| crystal | symmetry | case | theory | cell volume per atom [Å³/atom] |
|---|---|---|---|---|
| AlB3P2As2 | P3m1 | -1% biaxial strain in the (0001) plane | r2SCAN | 14.4 |